Computed values

## Cu2SiTe3 (space group Imm2), at 2 gigapascals
r2SCAN results
length of lattice vector a: 4.186 Å
unit-cell parameter b: 12.38 Å
cell parameter along the c axis: 5.841 Å
volumetric mass density: 5.905 g/cm3
mean nearest-neighbour distance: 2.514 Å
average Si-site bond length (4 nearest neighbors): 2.561 Å
measured: Cu2SiTe3 (phase not stated) at ambient pressure: density = 5.69 g/cm³ (300 K)